Computed values

[HSE06-D3(BJ)//r2SCAN+rVV10] Cu2O(100) with bridging OH at an areal density of 5.6/nm², standing in for copper's native oxide, reaction [C4H9S]* + HfCl4 → Cl* + [C4H9S]HfCl3 at a full inhibitor layer of butanethiol (bound by BuSH + OH* → C4H9S* + H2O; 5.6 per nm²), less one molecule per cell,, 1.43 nm² cell (remark: not checked against measurements; from a constrained structure, not a true saddle; the true top may be higher): ΔETS (vs. separated reactants) = 1.62 eV, activation barrier relative to the adsorbed state = 2.11 eV